Q: What does r2SCAN+rVV10 give for Br6KMgY (P-31c, trigonal)?
A: The electron effective mass for density of states calculations is 2.9 m_e, the conduction band effective density of states N_c at 300 K is 1.2e+20 per cm³, the energy offset of the second conduction band from the first is 0.00 eV, the m_h is 4.4 m_e, the hole density-of-states effective mass is 9.4 m_e and the effective valence band density of states (300 K) is 7.3e+20 per cm³.

Task: estimate the r²SCAN result for Ca2SiS4 (P21/m).
Answer: electron effective mass for density of states calculations 0.67 m_e, conduction band effective density of states N_c at 300 K 1.4e+19 per cm³, energy offset of the second conduction band from the first 0.55 eV, m_h 0.99 m_e, hole density-of-states effective mass 1.3 m_e and effective valence band density of states (300 K) 3.8e+19 per cm³

Q: What does r²SCAN give for CrNa2S6Ti2 (C2/m, monoclinic)?
A: The electron effective mass for density of states calculations is 1.6 m_e, the conduction band effective density of states N_c at 300 K is 5e+19 per cm³, the splitting between the lowest CB and the next like-spin CB is 0.13 eV, the energy distance to the bottom of the conduction band of opposite spin is 0.13 eV, the m_h is 1.6 m_e and the hole density-of-states effective mass is 3.3 m_e.

Q: What does r2SCAN+rVV10 give for As2Ga2ORb2 (C2/m, monoclinic)?
A: The electron effective mass for density of states calculations is 0.78 m_e, the conduction band effective density of states N_c at 300 K is 1.7e+19 per cm³, the energy offset of the second conduction band from the first is 1.25 eV, the m_h is 0.70 m_e, the hole density-of-states effective mass is 2.7 m_e and the effective valence band density of states (300 K) is 1.1e+20 per cm³.

Q: What does r²SCAN give for F2IRb (R-3m, rhombohedral)?
A: The electron effective mass for density of states calculations is 0.93 m_e, the conduction band effective density of states N_c at 300 K is 2.3e+19 per cm³, the energy offset of the second conduction band from the first is 3.08 eV, the m_h is 3.2 m_e, the hole density-of-states effective mass is 5.9 m_e and the effective valence band density of states (300 K) is 3.6e+20 per cm³.

Task: estimate the r²SCAN result for HoLi2S4Sb (P2/m, monoclinic).
Answer: electron effective mass for density of states calculations 1.3 m_e, conduction band effective density of states N_c at 300 K 3.7e+19 per cm³, energy offset of the second conduction band from the first 0.16 eV, m_h 0.38 m_e, hole density-of-states effective mass 0.49 m_e and effective valence band density of states (300 K) 8.6e+18 per cm³

Q: What does r2SCAN+U give for Na2Co2TeO6 (C2/m)?
A: The electron effective mass for density of states calculations is 0.52 m_e, the conduction band effective density of states N_c at 300 K is 9.5e+18 per cm³, the splitting between the lowest CB and the next like-spin CB is 1.03 eV, the m_h is 17 m_e, the hole density-of-states effective mass is 19 m_e and the effective valence band density of states (300 K) is 2e+21 per cm³.

Task: estimate the r²SCAN result for CuScSnS3 (Pnma).
Answer: electron effective mass for density of states calculations 2.8 m_e, conduction band effective density of states N_c at 300 K 1.2e+20 per cm³, energy offset of the second conduction band from the first 0.00 eV, m_h 1.8 m_e, hole density-of-states effective mass 2.1 m_e and effective valence band density of states (300 K) 7.4e+19 per cm³

Task: estimate the r2SCAN+rVV10 result for ordered CdTe0.5S0.5 (P-4m2, tetragonal).
Answer: electron effective mass for density of states calculations 0.12 m_e, conduction band effective density of states N_c at 300 K 1e+18 per cm³, energy offset of the second conduction band from the first 2.34 eV, m_h 0.56 m_e, hole density-of-states effective mass 1.5 m_e and effective valence band density of states (300 K) 4.5e+19 per cm³

Task: estimate the r2SCAN+rVV10 result for CsKLiI3 (Cmcm).
Answer: electron effective mass for density of states calculations 0.35 m_e, conduction band effective density of states N_c at 300 K 5.1e+18 per cm³, energy offset of the second conduction band from the first 0.45 eV, m_h 2.6 m_e, hole density-of-states effective mass 3.3 m_e and effective valence band density of states (300 K) 1.5e+20 per cm³

Q: What does r²SCAN give for Ga2O5Pb (Cmcm, orthorhombic)?
A: The electron effective mass for density of states calculations is 0.23 m_e, the conduction band effective density of states N_c at 300 K is 2.8e+18 per cm³, the energy offset of the second conduction band from the first is 1.70 eV, the m_h is 1.4 m_e, the hole density-of-states effective mass is 4.9 m_e and the effective valence band density of states (300 K) is 2.8e+20 per cm³.

Q: What does r²SCAN give for CaNa2S4Zn2 (C2/m, monoclinic)?
A: The electron effective mass for density of states calculations is 0.29 m_e, the conduction band effective density of states N_c at 300 K is 4e+18 per cm³, the energy offset of the second conduction band from the first is 0.51 eV, the m_h is 0.96 m_e, the hole density-of-states effective mass is 3.2 m_e and the effective valence band density of states (300 K) is 1.4e+20 per cm³.

Task: estimate the r2SCAN+U result for Ga5La3MnO14 (P321, trigonal).
Answer: electron effective mass for density of states calculations 30 m_e, conduction band effective density of states N_c at 300 K 4.1e+21 per cm³, splitting between the lowest CB and the next like-spin CB 0.00 eV, m_h 13 m_e, hole density-of-states effective mass 11 m_e and effective valence band density of states (300 K) 9.2e+20 per cm³

Task: estimate the r²SCAN result for Li2SiF6 (P321).
Answer: electron effective mass for density of states calculations 0.66 m_e, conduction band effective density of states N_c at 300 K 1.3e+19 per cm³, energy offset of the second conduction band from the first 2.20 eV, m_h 19 m_e, hole density-of-states effective mass 19 m_e and effective valence band density of states (300 K) 2.1e+21 per cm³

Task: estimate the r²SCAN result for vysotskite (PdS).
Answer: electron effective mass for density of states calculations 0.42 m_e, conduction band effective density of states N_c at 300 K 6.7e+18 per cm³, energy offset of the second conduction band from the first 2.21 eV, m_h 1.6 m_e, hole density-of-states effective mass 3.6 m_e and effective valence band density of states (300 K) 1.7e+20 per cm³

Q: What does r²SCAN give for Na5O5Pu (C2/m, monoclinic)?
A: The electron effective mass for density of states calculations is 23 m_e, the conduction band effective density of states N_c at 300 K is 2.7e+21 per cm³, the splitting between the lowest CB and the next like-spin CB is 0.43 eV, the m_h is 36 m_e, the hole density-of-states effective mass is 19 m_e and the effective valence band density of states (300 K) is 2.1e+21 per cm³.

Q: What does r2SCAN+rVV10 give for C13H10Cl2O3 (P-1, triclinic)?
A: The electron effective mass for density of states calculations is 8.0 m_e, the conduction band effective density of states N_c at 300 K is 5.6e+20 per cm³, the energy offset of the second conduction band from the first is 0.03 eV, the m_h is 5.3 m_e, the hole density-of-states effective mass is 6.8 m_e and the effective valence band density of states (300 K) is 4.5e+20 per cm³.

Q: What does r2SCAN+U give for Br7In3U (P1, triclinic)?
A: The electron effective mass for density of states calculations is 7.1 m_e, the conduction band effective density of states N_c at 300 K is 4.7e+20 per cm³, the splitting between the lowest CB and the next like-spin CB is 0.16 eV, the energy distance to the bottom of the conduction band of opposite spin is 1.08 eV, the m_h is 2.5 m_e and the hole density-of-states effective mass is 2.3 m_e.

Q: What does r²SCAN give for AgF3H2 (C2/c, monoclinic)?
A: The electron effective mass for density of states calculations is 0.56 m_e, the conduction band effective density of states N_c at 300 K is 1e+19 per cm³, the energy offset of the second conduction band from the first is 3.91 eV, the m_h is 8.4 m_e, the hole density-of-states effective mass is 16 m_e and the effective valence band density of states (300 K) is 1.5e+21 per cm³.

Q: What does r²SCAN give for CuO4Tc (Cmcm, orthorhombic)?
A: The electron effective mass for density of states calculations is 0.80 m_e, the conduction band effective density of states N_c at 300 K is 1.8e+19 per cm³, the energy offset of the second conduction band from the first is 0.23 eV, the m_h is 1.7 m_e, the hole density-of-states effective mass is 2.0 m_e and the effective valence band density of states (300 K) is 7.1e+19 per cm³.

Task: estimate the r²SCAN result for F6NaRbSn (P-31c, trigonal).
Answer: electron effective mass for density of states calculations 0.73 m_e, conduction band effective density of states N_c at 300 K 1.6e+19 per cm³, energy offset of the second conduction band from the first 0.51 eV, hole density-of-states effective mass 40 m_e, effective valence band density of states (300 K) 6.4e+21 per cm³ and energy separation between the two highest valence bands 0.00 eV

Q: What does r2SCAN+rVV10 give for C12H8O4 (C2/c, monoclinic)?
A: The electron effective mass for density of states calculations is 4.0 m_e, the conduction band effective density of states N_c at 300 K is 2e+20 per cm³, the energy offset of the second conduction band from the first is 0.03 eV, the m_h is 1.5 m_e, the hole density-of-states effective mass is 2.7 m_e and the effective valence band density of states (300 K) is 1.1e+20 per cm³.

Q: What does r2SCAN+U give for CrO4Pa (Pbcn, orthorhombic)?
A: The electron effective mass for density of states calculations is 32 m_e, the conduction band effective density of states N_c at 300 K is 4.6e+21 per cm³, the splitting between the lowest CB and the next like-spin CB is 0.00 eV, the m_h is 8.8 m_e, the hole density-of-states effective mass is 12 m_e and the effective valence band density of states (300 K) is 1.1e+21 per cm³.

Q: What does r²SCAN give for GdPtSb (F-43m, cubic)?
A: The electron effective mass for density of states calculations is 0.051 m_e, the conduction band effective density of states N_c at 300 K is 2.9e+17 per cm³, the splitting between the lowest CB and the next like-spin CB is 0.60 eV, the m_h is 0.26 m_e, the hole density-of-states effective mass is 0.70 m_e and the effective valence band density of states (300 K) is 1.5e+19 per cm³.

Q: What does r²SCAN give for LiMnAs (P4/nmm)?
A: The electron effective mass for density of states calculations is 1.2 m_e, the conduction band effective density of states N_c at 300 K is 3.5e+19 per cm³, the splitting between the lowest CB and the next like-spin CB is 0.00 eV, the m_h is 0.97 m_e, the hole density-of-states effective mass is 2.3 m_e and the effective valence band density of states (300 K) is 8.6e+19 per cm³.

Task: estimate the r2SCAN+rVV10 result for C20H24 (R-3).
Answer: electron effective mass for density of states calculations 3.7 m_e, conduction band effective density of states N_c at 300 K 1.8e+20 per cm³, energy offset of the second conduction band from the first 0.00 eV, m_h 3.7 m_e, hole density-of-states effective mass 9.9 m_e and effective valence band density of states (300 K) 7.9e+20 per cm³

Q: What does r2SCAN+U give for O16P4Sb3V (Pm, monoclinic)?
A: The electron effective mass for density of states calculations is 6.5 m_e, the conduction band effective density of states N_c at 300 K is 4.2e+20 per cm³, the splitting between the lowest CB and the next like-spin CB is 1.13 eV, the energy distance to the bottom of the conduction band of opposite spin is 1.23 eV, the m_h is 1.5 m_e and the hole density-of-states effective mass is 2.9 m_e.

Q: What does r2SCAN+rVV10 give for C12H15Cl3 (P-1)?
A: The electron effective mass for density of states calculations is 3.4 m_e, the conduction band effective density of states N_c at 300 K is 1.6e+20 per cm³, the energy offset of the second conduction band from the first is 0.13 eV, the m_h is 2.4 m_e, the hole density-of-states effective mass is 3.4 m_e and the effective valence band density of states (300 K) is 1.5e+20 per cm³.

Task: estimate the r2SCAN+rVV10 result for Bi2S3 (C2/m, monoclinic).
Answer: electron effective mass for density of states calculations 0.27 m_e, conduction band effective density of states N_c at 300 K 3.5e+18 per cm³, energy offset of the second conduction band from the first 0.67 eV, m_h 0.86 m_e, hole density-of-states effective mass 1.5 m_e and effective valence band density of states (300 K) 4.5e+19 per cm³

Task: estimate the r2SCAN+U result for CsCoHP3O10 (C2).
Answer: electron effective mass for density of states calculations 17 m_e, conduction band effective density of states N_c at 300 K 1.7e+21 per cm³, splitting between the lowest CB and the next like-spin CB 0.17 eV, m_h 3.9 m_e, hole density-of-states effective mass 6.4 m_e and effective valence band density of states (300 K) 4e+20 per cm³

Q: What does r²SCAN give for AsCuMg (Pnma, orthorhombic)?
A: The electron effective mass for density of states calculations is 0.33 m_e, the conduction band effective density of states N_c at 300 K is 4.8e+18 per cm³, the energy offset of the second conduction band from the first is 0.00 eV, the m_h is 0.21 m_e, the hole density-of-states effective mass is 0.74 m_e and the effective valence band density of states (300 K) is 1.6e+19 per cm³.

Task: estimate the r²SCAN result for Sr2CuGe2O7 (P-421m).
Answer: electron effective mass for density of states calculations 25 m_e, conduction band effective density of states N_c at 300 K 3.1e+21 per cm³, splitting between the lowest CB and the next like-spin CB 1.51 eV, m_h 10 m_e, hole density-of-states effective mass 14 m_e and effective valence band density of states (300 K) 1.4e+21 per cm³